Calculated properties

WC run on Cu2InSn (space group Pmmn) finished: calculated band gap = 0.00 eV
DFT-HSE06 run on Pd5Sn (space group Cmme), (110) surface, 9.1 Å film finished: density of states within about 0.2 eV of the Fermi level = 0.384 states/eV per atom
DFT-r2SCAN run on Ge1 O4 V1 (space group I-4) finished: largest spin moment on one atom = 0.798 μB
DFT-r2SCAN run on Ba1 O3 Pt1 Sr1(100) surface (space group C2/m), 19.4 Å thin film finished: ionization potential = 2.22 eV
DFT-r2SCAN run on Ag1 Mg1 Zn1 (space group P-6m2) finished: lattice constant a = 4.523 Å, lattice constant c = 2.917 Å
r2SCAN+rVV10 run on Be1 Te2 Zn1(010) surface (space group Pmc2_1), 14.3 Å thin film finished: ionization potential = 5.33 eV
r2SCAN+D3(BJ)-ATM run on Cu1 Ga1 Pd6 (space group P4/mmm), neutral vacancy on the Cu sublattice, 32-site supercell, all Δμ = 0 relative to the elemental phases finished: formation energy = 1.50 eV
BEEF-vdW run on Al3 Mo1 Ti4 (space group P4/mmm) finished: density of states within about 0.4 eV of the Fermi level = 0.817 states/eV per atom
DFT (LDA) run on LaSi2TaO8 (space group I-4), neutral Si interstitial, 24-atom cell (remark: doubtful: a missing or small moment may come from starting with too little spin, or none) finished: largest spin moment on one atom = 0.001 μB
DFT-r2SCAN run on Mn5 Nb6 Ru1 (space group Immm) finished: lattice constant a = 4.344 Å, lattice constant b = 6.146 Å, lattice constant c = 13.02 Å
r2SCAN+D3(BJ)-ATM run on Al4 Mg1 O7 (space group C2/c), neutral vacancy on the Al sublattice (site 1 of 2), supercell of 48 atoms finished: calculated widest gap near the Fermi level = 3.732 eV, calculated gap between filled and empty levels = 0.837 eV
DFT-r2SCAN run on MnCoGe (space group P63/mmc), W substituting for Ge, 1 in 12 (remark: doubtful: it includes the strain energy of another functional's geometry) finished: substitution energy = 2.48 eV
r2SCAN+rVV10 run on S2 Sn1 Zn1 (space group P6_3mc), two-dimensional structure, 3 monolayers (remark: doubtful) finished: work function = 3.33 eV
DFT-r2SCAN run on C3 Ga1 N1 Si3 (space group Pm), neutral vacancy on the Ga sublattice, supercell of 32 atoms finished: net spin moment of the cell = 2.969 μB, largest spin moment on one atom = 0.511 μB
DFT-PBEsol run on Rh3 Sn1 (space group Pm-3m), Sb substituting for Sn, sublattice concentration 1/8 finished: substitution energy = -0.01 eV
DFT-r2SCAN run on antifluorite Mg2Ge (space group Fm-3m) finished: volume = 21.5 Å³ per atom